When PtLiAgH₂ in C2/c is calculated with LDA, the cell volume per atom is 10.2 Å³/atom.

When Pb₂SSe in R3̄m is calculated with PBE, the cell length a is 4.316 Å and the lattice parameter c is 21.14 Å.

When Ru₅Pt in Pmmn is calculated with PBEsol, the Debye temperature from elastic wave velocities is 490.8 K.

We ran r²SCAN+rVV10 on a tellurium-for-chlorine substitution (TeCl) (site 4 of 4) in HfZrCl₈ in P1 (1 in every 24 substituted) and found that its total spin moment m_s of the cell is 1 Bohr magnetons and its max. atomic spin moment m_s is 0.475 Bohr magnetons.

We ran PBEsol on Zr5GaSn3 in P63/mcm and found that its enthalpy of formation is -0.75 eV atom⁻¹.

When a (100)-oriented surface of KAlF₄ (potassium aluminium tetrafluoride) in I4̄m2 (film 18.3 angstroms in thickness) is calculated with PBE+D3(BJ), the computed E_g is 6.24 eV.

When a neutral missing potassium atom (VK) in KSnP in P6₃mc (24-atom supercell, referenced to the pure elements) is calculated with r²SCAN, the defect formation energy is 1.93 eV.

We ran PET-OMat-S (machine-learned potential) on RuRh₂CoAl₄ in P4mm and found that its arithmetic mean of the Voigt and Reuss shear moduli is 107.3 GPa, its aggregate Young's modulus Y (VRH) is 270.0 GPa, its C11 is 311.1 GPa, its C12 is 119.9 GPa, its C13 is 120.0 GPa and its C33 is 330.5 GPa.